First-principles data

With r²SCAN, we obtain for NbW₂Se₆ (Cm) a DOS near EF (about ±0.2 eV) of 0.386 states/eV per atom.